Ti (No. 194), alternating A- and B-type close-packed steps on the (0001) surface, unreconstructed, one layer high, from the vicinal (0 1 -1 11) surface with terraces 13.8 Å wide, mean of two alternating steps | LDA on rescaled PBEsol geometries (remark: such dipoles came out smaller than the few measured ones) | step dipole moment per period (positive if it lowers the work function): 0.373 D
Ta3N5 with an amorphous structure, one Ar atom, at one cell's bottleneck, in a ring of 5 Ta and 5 N atoms, centred 1.68 Å from the nearest atom of the undisturbed glass, closest contact Ar to N 2.50 Å | r2SCAN on r2SCAN+rVV10 geometries (remark: not checked against measurements; a learned potential made the glass; bonds of the glass change; a lower path may be missing) | barrier to permeation (highest point of the easiest path through the glass, relative to the free gas): 5.12 eV | barrier to diffusion (highest point of the easiest path through the glass, relative to the lowest site): 4.70 eV
4H-SiC, F at the C position adjacent to Ti at the Si position, in its lowest form at each charge | HSE06 (remark: not checked against measurements) | transition level above valence band (+3/+1): 1.03 eV | pressure coefficient of the transition level's height above the valence band (+3/+1): -2 meV/GPa | pressure coefficient of the transition level's depth below the conduction band (+3/+1): 4 meV/GPa
clean rutile SnO2(110), ordered monolayer of the carboxylic acid C7H5F9O2 (R-COOH → RCOO* + H*, R = 1H,1H,2H,2H-perfluorohexyl, H* on a surface anion), 3.11 molecules per nm², 2 per cell | r2SCAN+rVV10 on rev-vdW-DF2 geometries (remark: this kind of calculation missed its lab check; sensitive to the slab's thickness; such changes were mostly too negative) | change in work function on coating (the step in the vacuum level, with no band bending): -0.20 eV
one extra Ge atom in organosilicate glass (SiCOH) with a 1:1 methyl:Si ratio, Fermi level at mid-gap | r2SCAN+rVV10 on r2SCAN geometries (remark: not checked against measurements; the glass is a bond-switching model; no lower charge was tried) | most stable charge state: 0.00 e
beta-Si3N4 (P63/m), Si on N's site next to Ti on Si's site, charge +3, spin 1, on the N site with 3 Si at a mean 1.74 Å, about Cs symmetry, nucleus: Si with 4 N at 1.72 to 1.78 Å, 3.99 Å from the atom with the most spin, mean of 2 alike | PBEsol on HSE06 geometries (remark: the isotropic part lacks core polarization) | isotropic ²⁹Si hyperfine coupling a: -6.60 MHz | axial ²⁹Si hyperfine coupling b (A∥ = a + 2b): -0.52 MHz
monoclinic HfO2 (P21/c), In on Hf's site next to interstitial Li, charge +1, spin 1/2, about C1 symmetry, nucleus: In with 7 O at 2.11 to 2.46 Å and 1 Li at 2.36 Å, part of the defect, 4.44 Å from the atom with the most spin | PBEsol on HSE06 geometries | quadrupole coupling eQVzz/h of ¹¹⁵In: 159 MHz | net spin on the atom (in its Voronoi cell): 0.005 electrons
initially bare Al(111), then modified (added F: 4.8 per nm²), recoil ejection of AlF from the surface, kick along the outward normal to the group AlF as a whole with ligands that it shared with its neighbours, which has 8 Al-Al and 1 F-Al bonds to the surface and whose Al lies 4.36 Å below the highest atom, 0.83 nm² cell at 0 K, one trajectory after a recoil of 5.486 eV | r2SCAN molecular dynamics | rise of the AlF (at 12.57 fs): 0.58 Å | rise of the AlF (at 25 fs): 1.08 Å | rise of the AlF (at 38.59 fs): 1.50 Å | rise of the AlF (at 59.81 fs): 2.01 Å | rise of the AlF (at 88.81 fs): 2.54 Å | rise of the AlF (at 118.23 fs): 3.00 Å
Pt (No. 225), ledge along [011] on the (100)-oriented surface, unreconstructed, one layer high, from the vicinal (7 -1 1) surface with terraces 9.7 Å wide | r2SCAN+rVV10 on rescaled PBEsol geometries (remark: such dipoles came out smaller than the few measured ones) | step dipole moment per period (positive if it lowers the work function): 0.063 D
wet-etch acid hydrolysis of the Si-C bond of Si(OH)3-CH2F by H3O⁺ in water (cluster model of a low-κ film as made or after plasma), 3 further explicit waters, etchant at 1 mol/L, associative path | ωB97M-V/SMD//B3LYP-D4 (remark: this method missed its lab check; the change with temperature is unreliable; probably too high, as the hydronium must stay beside the bond) | Gibbs energy barrier at 80 °C (largest rise from the reactants or any minimum reached first): 201.4 kJ/mol | log10 of the Eyring rate per bond in s⁻¹ (80 °C, 1 mol/L of etchant): -16.9 | Gibbs energy barrier at 160 °C (largest rise from the reactants or any minimum reached first): 216.6 kJ/mol | log10 of the Eyring rate per bond in s⁻¹ (160 °C, 1 mol/L of etchant): -13.2
O-site C with added H close to the a-Al2O3/a-InGaZnO4 interface, 1.2 Å into the amorphous InGaZnO4 from interface 1 | HISS (remark: one site in one model; a metastable level in HSE06; the glass itself may hold the carrier; its depth differs with its charge; the same calculation in HSE06 missed its lab check) | transition level above valence band of amorphous InGaZnO4 (0/-1): 3.45 eV
amorphous SiO2 with 4.1 OH per nm², etch step (*O)3Si(OH) + HF(g) → (*O)3SiF + H2O(g) (HF replacing OH), at a site where one Si atom starts bonded to O at 1.60, O at 1.63, O at 1.64, O at 1.64 Å, 1.45 nm² cell | transition-state theory on ωB97M-V//r2SCAN+rVV10 with a CCSD(T) cluster correction (remark: r2SCAN+rVV10 missed its lab check on barriers; one patch of a glass that a learned potential made; one site of one small amorphous model; the surface is metastable, as it has a lower form) | log10 of the rate constant of crossing the barrier in s⁻¹ (from the adsorbed state, 25 °C): -12.0 | log10 of the rate constant of crossing the barrier in s⁻¹ (from the adsorbed state, 250 °C): -1.6 | log10 of the rate constant of crossing the barrier in s⁻¹ (from the adsorbed state, 600 °C): 3.9
amorphous InGaZnO4 (cooled at 3 K/ps), O atom (bonded to 2 In, 1 Ga and 1 Zn; 3.62 Å from the defect) at an O vacancy (charge +2; the missing O was bonded to 2 In, 1 Ga and 1 Zn; nearest metals Zn at 2.3 Å, Ga at 2.3 Å, In at 2.4 Å, In at 2.4 Å and Zn at 3.7 Å) | r2SCAN (remark: not checked against measurements; a learned potential made the glass; without the cell's charged background, about 0.2 eV higher per unit of positive charge; with the core hole its sign may differ) | initial-state O 1s binding-energy shift (relative to its element's mean in the defect-free film): 0.38 eV | initial-state O 1s binding-energy shift (relative to the same atom without the defect): 0.23 eV
amorphous In-Ga-Zn oxide (In:Ga:Zn = 1:2:1), O atom (bonded to 1 In and 2 Ga; 3.30 Å from the defect) at an O vacancy holding one H (charge -1; as H on metal; the missing O was bonded to 1 In, 1 Ga and 1 Zn; nearest metals Ga at 1.8 Å, Zn at 2.1 Å, In at 2.6 Å, Zn at 3.0 Å and Ga at 3.2 Å) | HSE06 on r2SCAN geometries (remark: such values missed their lab check; a learned potential made the glass; it may ionize in a larger cell; metals trap two of the electrons, and in HSE06 such forms are almost never as stable as charge +1) | quadrupole coupling C_Q of ¹⁷O: 5.85 MHz
Al2O3 film on the GaN(0001) substrate, O atom (bonded to 3 Al at 1.81 to 1.88 Å; 5.4 Å from the defect's centre; 3.2 Å into the amorphous Al2O3 from the interface at the Ga face (0001) of GaN) at an O vacancy (charge 0; 1.1 Å into the amorphous Al2O3 from the interface at the Ga face (0001) of GaN) in a stack | PBEsol ΔSCF on HSE06 geometries (remark: atoms' shifts narrowly missed their lab check; one small model of the interface; the glass has partly ordered) | final-state (screening) part of the O 1s shift (relative to the same atom without the defect): 0.02 eV
glassy Ga2O3, O atom (bonded to 3 Ga; 2.89 Å from the defect) at an O vacancy holding two H (charge 0; as two H on metals; the missing O was bonded to 3 Ga; nearest metals Ga at 1.6 Å, Ga at 2.0 Å, Ga at 2.1 Å, Ga at 3.0 Å and Ga at 3.6 Å) | HSE06 on r2SCAN geometries (remark: such values missed their lab check; a learned potential made the glass) | quadrupole coupling C_Q of ¹⁷O: 4.94 MHz